First-principles data

K2MgGeS4 (space group I-42m), (100) surface, 11.4 Å thick film / WC / conduction band minimum below the vacuum level: 3.25 eV